| Crystal | Space group | System | Theory | Remark | Result |
|---|---|---|---|---|---|
| bare NiAl (110) substrate | - | Ta atom (bonded to 5 F, and to Ni of the surface) of intact adsorbed TaF5, areal coverage of 1.08 per square nanometer | r²SCAN on r²SCAN+rVV10 geometries | - | net Bader charge of the tantalum atom in the ground state 2.70 e; net Bader charge of the core-ionized tantalum atom, core-hole charge included 2.27 e; increase in the adsorbate's Bader electron population with the core hole (an overestimate of the charge transfer) 1.21 |
| TaN(001)/a-Al2O3/TaN(001) (+4.8 O/nm²) | - | Ta atom (bonded to 1 O at 2.11 Å, 5 N at 2.21 to 2.33 Å and 1 Ta at 2.73 Å; in the electrode's outer plane) in a stack | r²SCAN | one small model of the interface; the stack has a lower, rebuilt form | ground-state net Bader charge on the tantalum atom 1.82 e |
| amorphous Ta2O5 between TiN(001) electrodes with 5.2 more O per nm² | - | Ta atom (bonded to 6 O at 1.86 to 2.22 Å; 3.5 Å into the amorphous Ta2O5 from the electrode's outer plane) in a stack | r²SCAN | one small model of the interface | ground-state net Bader charge on the tantalum atom 3.03 e; change in the atom's electron count on creating its core hole, for bands within about 1 eV of the Fermi level 0.21 |
| distorted cubic TaN(100) without adsorbates | - | surface Ta atom (bonded to 5 N, and to O of the adsorbate; 0.5 Å below the adsorbate-free surface's top heavy atom) beside reacted H2O (split into OH (on Ta) and H (on N)), areal coverage of 0.65 per square nanometer | r²SCAN on r²SCAN+rVV10 geometries | the thin slab distorts; the surface is metastable, as it has a lower form; other products may be lower | net Bader charge of the tantalum atom in the ground state 2.27 e; net Bader charge of the core-ionized tantalum atom, core-hole charge included 1.78 e |
| OH-terminated amorphous InGaZnO4 (6.9 OH nm⁻²) | - | Ta atom (in C10H31N5Ta; bonded to 5 N, and to O of the surface) of reacted Ta(NMe2)5 (turned into C10H31N5Ta (with H from the slab, on Ga and O)), areal coverage of 0.86 per square nanometer | r²SCAN on r²SCAN+rVV10 geometries | one small patch, and a learned potential made the glass; the surface is metastable, as it has a lower form; other products may be lower | net Bader charge of the tantalum atom in the ground state 2.66 e; net Bader charge of the core-ionized tantalum atom, core-hole charge included 2.37 e; increase in the adsorbate's Bader electron population with the core hole (an overestimate of the charge transfer) 0.29 |
| ZrN | Fm-3m | diffusion of interstitial Ta | r²SCAN | - | net Bader charge of the Ta atom in the transition state 1.20 e; μ(Ta) at the transition state 0.0 μB; relaxation volume at the saddle point 27.3 Å3; d_min(Ta-N) at the TS 1.89 Å; d_min(Ta-Zr) at the TS 2.40 Å |
| TiN | Fm-3m | diffusion of interstitial Ta | r²SCAN | - | net Bader charge of the Ta atom in the transition state 1.58 e; μ(Ta) at the transition state 0.0 μB; relaxation volume at the saddle point 28.6 Å3; d_min(Ta-N) at the TS 1.94 Å; d_min(Ta-Ti) at the TS 2.30 Å |
| Ta adatom on a free-standing 1T-PtSe2 monolayer containing a single top-layer Se vacancy | - | at the site where it settles coming from above | r²SCAN+rVV10 | - | q_Bader(Ta) 1.45 e; Hirshfeld atomic spin moment, Ta 0.92 μB; net magnetic moment (spin) 1 μB; shortest tantalum–platinum distance 2.45 Å |
| gaseous (tert-butylimido)tris(dimethylamido)tantalum (Ta(NtBu)(NMe2)3) | - | Ta atom (bonded to 4 N), isolated molecule | r²SCAN on r²SCAN+rVV10 geometries | - | net Bader charge of the tantalum atom in the ground state 2.40 e; net Bader charge of the core-ionized tantalum atom, core-hole charge included 2.17 e |
| Mo2N | I41/amd | diffusion of interstitial Ta | r²SCAN | - | net Bader charge of the Ta atom in the transition state 0.92 e; μ(Ta) at the transition state 0.0 μB; relaxation volume at the saddle point 22.5 Å3; d_min(Ta-N) at the TS 2.18 Å; d_min(Ta-Mo) at the TS 2.29 Å |
| CoSi2 | Fm-3m | point defect Ta_Co | r²SCAN | - | Ta Bader charge 0.73 e; atomic magnetic moment of tantalum 0.0 μB; defect relaxation volume 12.4 Å3; closest Ta-Si contact 2.43 Å; closest Ta-Co contact 3.14 Å |
| clean C54-TiSi2(001) slab | - | Ta atom (bonded to 5 Cl, and to 2 Si and 2 Ti of the surface) of intact adsorbed TaCl5, areal coverage of 0.64 per square nanometer | r²SCAN on r²SCAN+rVV10 geometries | the thin slab distorts; the surface is metastable, as it has a lower form; at best metastable, as a reacted form is lower | net Bader charge of the tantalum atom in the ground state 1.71 e; net Bader charge of the core-ionized tantalum atom, core-hole charge included 1.16 e; increase in the adsorbate's Bader electron population with the core hole (an overestimate of the charge transfer) 1.34 |
| (101) surface of α-cristobalite SiO2 bearing 2.4 trimethylsiloxy and 2.4 OH groups per square nanometer | - | Ta atom (bonded to 5 Cl, and to O of the surface) of intact adsorbed TaCl5, areal coverage of 0.61 per square nanometer | r²SCAN on r²SCAN+rVV10 geometries | one of several forms of this termination; less sure, as electrons probably drifted into a level that the hole pulls down | net Bader charge of the core-ionized tantalum atom, core-hole charge included 2.25 e; increase in the adsorbate's Bader electron population with the core hole (an overestimate of the charge transfer) 0.23 |
| free-standing monolayer 1H-MoS2 with one Nb_Mo substitutional defect and one adsorbed Ta atom | - | relaxed adsorption geometry | r²SCAN+rVV10 | - | q_Bader(Ta) 0.98 e; Hirshfeld atomic spin moment, Ta 2.74 μB; net magnetic moment (spin) 4 μB; shortest tantalum–sulfur distance 2.44 Å; shortest tantalum–niobium distance 3.12 Å |
| Ag | Fm-3m | Ta substituting for Ag at the unstable stacking fault for 1/6[11-2] slip on (111) | r²SCAN | - | tantalum Bader net charge at the nearest site to the fault plane 1.18 e; nearest-neighbor distance of Ta on the site nearest the fault plane 2.821 Å; Q_Bader(Ta), far from the fault 1.18 e; d_NN(Ta) far from the fault 2.887 Å; relaxation volume far from the fault 0.1 Å3 |
| gaseous tantalum pentabromide (TaBr5) | - | Ta atom (bonded to 5 Br), one molecule in free space | r²SCAN on r²SCAN+rVV10 geometries | - | net Bader charge of the tantalum atom in the ground state 2.20 e; net Bader charge of the core-ionized tantalum atom, core-hole charge included 1.80 e |
| single Ta atom on freestanding monolayer 1H-WSe2 with one W and three adjacent Se atoms removed from the upper face | - | adsorption geometry, approach from the underside | r²SCAN+rVV10 | - | q_Bader(Ta) 1.28 e; shortest tantalum–selenium distance 2.52 Å; shortest tantalum–tungsten distance 3.07 Å |
| MoSi2 | I4/mmm | point defect Ta_Mo | r²SCAN | - | Ta Bader charge 0.79 e; atomic magnetic moment of tantalum 0.0 μB; defect relaxation volume 3.1 Å3; closest Ta-Si contact 2.62 Å; closest Ta-Mo contact 3.22 Å |
| one Ta atom on a free-standing trigonal-prismatic (1H) MoSe2 monolayer lacking one Se atom in the upper face and the Se atom directly beneath it | - | relaxed adsorption geometry | r²SCAN+rVV10 | - | q_Bader(Ta) 0.77 e; Hirshfeld atomic spin moment, Ta 0.01 μB; net magnetic moment (spin) 1 μB; shortest tantalum–molybdenum distance 2.50 Å; shortest tantalum–selenium distance 2.92 Å |
| bare, unpassivated NiSi(010) (space group No. 62, Pnma setting, b shortest) | - | Ta atom (bonded to 5 Cl, and to 2 Ni and Si of the surface) of intact adsorbed TaCl5, areal coverage of 0.89 per square nanometer | r²SCAN on r²SCAN+rVV10 geometries | the thin slab distorts; the surface is metastable, as it has a lower form; at best metastable, as a reacted form is lower | net Bader charge of the tantalum atom in the ground state 2.19 e; net Bader charge of the core-ionized tantalum atom, core-hole charge included 1.66 e; increase in the adsorbate's Bader electron population with the core hole (an overestimate of the charge transfer) 1.27 |